First-principles data

DFT-HSE06 run on zinc oxide (ZnO), (Li_Zn + V_Zn) complex, charge -2, spin 1/2, about C1 symmetry, nucleus: O with 4 Zn at 1.97 to 1.99 Å, 3.01 Å from the atom with the most spin finished: principal ¹⁷O hyperfine value (smallest in size) = 0.09 MHz, principal ¹⁷O hyperfine value (middle in size) = 0.15 MHz, principal ¹⁷O hyperfine value (largest in size) = -11.3 MHz, core-polarization part of the isotropic ¹⁷O hyperfine coupling = 3.02 MHz
harmonic transition-state theory on rev-vdW-DF2 run on CH3NHCH2CH2* → CH3NHCH2CH* + H* on Ni/Si-terminated NiSi(111) (remark: this method missed its lab check on barriers) finished: log10 of the forward rate constant in s⁻¹ (200 °C) = -2.4, log10 of the forward rate constant in s⁻¹ (300 °C) = 0.3, log10 of the forward rate constant in s⁻¹ (400 °C) = 2.2, log10 of the backward rate constant in s⁻¹ (300 °C, per site at unit coverages) = -2.3
r2SCAN+rVV10 run on clean TiN(100) surface, bis(cyclopentadienyl)dihydridomolybdenum adsorbed on a full inhibitor layer of acetylacetone (enol) (bound by Hacac → C5H7O2* + ½ H2; 3.4 per nm²), A = 1.78 nm² per cell (remark: not checked against measurements) finished: molecular adsorption energy (negative if bound) = -0.56 eV
ωB97M-V//ωB97X-D3(BJ) run on gaseous Mo(iPrCp)2H⁺, singlet, rearranged, cation of: hydridobis(isopropylcyclopentadienyl)molybdenum (remark: a ground state's spin is unsure) finished: electronic energy of the triplet relative to the singlet = 0.01 eV
HISS run on self-trapped holes (a peroxide at charge +2) in amorphous In-Ga oxide (In:Ga = 1:2), on atoms within a few Å of an O site at the top of the valence band, originally bonded to Ga at 1.84 Å, Ga at 1.88 Å, Ga at 1.96 Å, Fermi level at the conduction band minimum, against the perfect film (remark: a learned potential made the glass; not checked against measurements, and a related check on crystals missed; one site in one model) finished: formation energy (charge +2) = 4.82 eV
transition-state theory on optB88-vdW//r2SCAN+rVV10 run on amorphous HfO2 surface bearing 6.7 OH groups per nm², reaction O-H* + Hf(OtBu)4 → O-Hf(OtBu)3* + tBuOH (Hf(OtBu)4 = tetrakis(tert-butoxo)hafnium) at a full inhibitor layer of bis(dimethylamino)dimethylsilane (bound by SiMe2(NMe2)2 + H* → SiC4H12N* + C2H7N; 1.7 per nm²), 1.19 nm² periodic slab, gas held at 10 Pa (remark: not checked against measurements; a higher saddle may lie on the way; a surface atom is drawn up, over an unknown barrier; an unconfirmed saddle; crowded by its periodic images; one patch of a glass that a learned potential made; with estimated vibrations) finished: Arrhenius activation energy of the reaction from the adsorbed state (250 °C) = 1.62 eV, log10 of the rate constant of the reaction from the adsorbed state in s⁻¹ (250 °C) = -2.9
one-shot HSE06 on r2SCAN+rVV10 orbitals and geometries run on vacuum-separated ZrO2 (101) slab containing 5 cation layers and constructed from the monoclinic structure (space group P21/c), bare surfaces (remark: not checked against measurements; the k-mesh can miss a band edge) finished: ionisation energy (mean of both faces) = 7.36 eV, electron affinity (mean of both faces) = 1.71 eV, calculated band gap (counting any surface states) = 5.65 eV
detailed balance with unit sticking on r2SCAN+rVV10//rev-vdW-DF2 run on CH3OH adsorbed on the Co(0001) surface (remark: the same calculation in rev-vdW-DF2 missed its lab check on binding energies) finished: log10 of the desorption rate constant in s⁻¹ (200 °C) = 9.1, log10 of the desorption rate constant in s⁻¹ (300 °C) = 10.2, log10 of the desorption rate constant in s⁻¹ (400 °C) = 10.9
CCSD(T)//PBE0-D3(BJ) run on gas-phase reaction IrF5 → IrF4 + F (remark: not checked against measurements) finished: bond dissociation enthalpy at 298 K = 163.5 kJ/mol
B3LYP-D4/C-PCM run on second transition state in the aqueous cleavage of the Si-N bond of Si(NH2)2-NH in the ring Si(NH2)2NH(SiH2NH)2 (a cluster model of silicon nitride) by H3PO4, 3 further explicit waters, etchant at 1 mol/L, associative path; at this point: H transfer finished: Si-N distance (bond to the leaving group) = 1.810 Å, magnitude of the imaginary frequency = 700 cm-1
scalar-relativistic ωB97M-V run on neutral Si atom interacting with a neutral Pd atom in vacuum, pair energy minus the sum of the isolated-atom energies, lowest state found (remark: not checked against measurements) finished: interaction energy (0.2 Å apart) = 11494.7 eV, interaction energy (0.25 Å apart) = 7050.4 eV, interaction energy (0.3 Å apart) = 4648.5 eV, interaction energy (0.35 Å apart) = 3240.9 eV, interaction energy (0.4 Å apart) = 2297.2 eV, interaction energy (0.45 Å apart) = 1643.3 eV
DFT-HSE06 run on As on S's site in free-standing monolayer 1T-PtS2 (remark: a hybrid suits the metal reservoir poorly; a lower bound, as the guest's own compounds aren't counted; not checked against measurements) finished: formation energy when neutral (Pt-rich, with As from solid As) = 0.56 eV, formation energy when neutral (S-rich, with As from solid As) = 1.28 eV
r2SCAN+rVV10 run on H/Si(001)-(2×1), H-covered everywhere but the reaction site, reaction PH2* + H* → PH* + H2(g) (elimination from an adsorbed fragment; the group's H leaves with the other site's H) at the two atoms of one dimer (Ge-PH2 and Ge-H), A = 2.36 nm² per surface cell (remark: not checked against measurements; a spin crossing wasn't calculated; the path's product lies well above the lowest) finished: reverse barrier (from the adsorbed products) = 0.06 eV
optB88-vdW//rev-vdW-DF2 run on pyrite-type platinum diphosphide (space group No. 205) (remark: not checked against measurements) finished: harmonic free energy of formation at 200 °C (from solid Pt and black phosphorus) = -0.644 eV/atom, harmonic free energy of formation at 300 °C (from solid Pt and black phosphorus) = -0.636 eV/atom, harmonic free energy of formation at 400 °C (from solid Pt and black phosphorus) = -0.627 eV/atom
DFT-HSE06 run on Al7BN8 (space group Cm), Be on B's site, an ordered alloy finished: distance from the Be atom to its nearest neighbour, N (charge 0) = 1.69 Å, displacement of the Be atom from the lattice site (charge 0) = 0.44 Å, distance from the Be atom to its nearest neighbour, N (charge -1) = 1.78 Å, displacement of the Be atom from the lattice site (charge -1) = 0.01 Å
DFT-PBEsol run on fluorite-type cobalt disilicide (space group No. 225), Si-vacancy-assisted migration of Si-site As, path: the lowest for long-range travel (remark: not checked against measurements) finished: migration barrier = 1.77 eV
B2GP-PLYP-D3(BJ)//ωB97X-D3(BJ) run on gaseous TaOBr, name: bromooxotantalum (remark: not checked against measurements) finished: anion vertical detachment energy = 1.93 eV
r2SCAN+rVV10 run on wurtzite AlN co-doped with Ca on 8.33% of cation sites and O on 8.33% of anion sites, stress-free, Al44Ca4N44O4 SQS supercell, one configuration, monodomain (remark: this method missed its lab check) finished: piezoelectric constant d33 = 7.2 pm/V, piezoelectric constant d31 = -2.9 pm/V, piezoelectric constant d15 = -3.2 pm/V, piezoelectric constant d33,f of a clamped film (along c) = 5.20 pm/V
DFT-r2SCAN run on α-alumina, Be_i, most stable configuration on the diffusion path (remark: not checked against measurements) finished: relaxation volume (charge +2, Fermi level at the valence band top) = 5.1 Å³, relaxation volume (charge +2, Fermi level at the conduction band bottom) = 21.0 Å³
RPBE//rev-vdW-DF2 run on cyclic CH(Si)CHCHCHCH adsorbed on Si-terminated Mo3Si(110) (remark: the same calculation in rev-vdW-DF2 missed its lab check) finished: formation energy (against SiH4(g), CH4(g) and H2(g)) = 6.38 eV
rev-vdW-DF2 run on the reaction Ta(NH)F5* → Ta(HF)NF4* on N-terminated ε-TaN(10-11) (remark: this method missed its lab check; a lower path, on which other bonds change too, may exist; the barrier may be far too high, as the path may not begin at the reactant's lowest pose; only an estimate, as no saddle converged) finished: activation barrier from the adsorbed reactant = 2.10 eV
B2GP-PLYP-D3(BJ)//ωB97X-D3(BJ) run on gaseous Ir(acac)(C4H6), name: (acetylacetonato)(butadiene)iridium (remark: not checked against measurements) finished: vertical ionization energy = 7.36 eV, adiabatic ionization energy = 7.19 eV, adiabatic electron affinity = 0.07 eV, anion vertical detachment energy = 0.27 eV
transition-state theory on HSE06-D3(BJ)//r2SCAN+rVV10 run on hydroxylated α-cristobalite SiO2(101) with 4.9 single silanols per nm², reaction O-SiMe2(NMe2)* + H → O-SiMe(NMe2)* + CH4 (ligand's removal by a hydrogen atom; following O-H* + SiMe2(NMe2)2 → O-SiMe2(NMe2)* + HNMe2; the grafted Si is bonded to one O of the surface), A = 1.63 nm² per surface cell (remark: not checked against measurements) finished: log10 of the rate of crossing the barrier in s⁻¹ (from the gas at 1 Torr, per free site, 100 °C) = -11.7, log10 of the rate of crossing the barrier in s⁻¹ (from the gas at 1 Torr, per free site, 200 °C) = -8.1, log10 of the rate of crossing the barrier in s⁻¹ (from the gas at 1 Torr, per free site, 300 °C) = -5.8, log10 of the rate of crossing the barrier in s⁻¹ (from the gas at 1 Torr, per free site, 400 °C) = -4.1
detailed balance with unit sticking on optB88-vdW//rev-vdW-DF2 run on Al(iPr-amd)(CH3)2 adsorbed on Cu(111), iPr-amd: N,N'-diisopropylacetamidinate (remark: the same calculation in rev-vdW-DF2 missed its lab check on binding energies) finished: log10 of the desorption rate constant in s⁻¹ (200 °C) = 6.4, log10 of the desorption rate constant in s⁻¹ (300 °C) = 8.5, log10 of the desorption rate constant in s⁻¹ (400 °C) = 9.9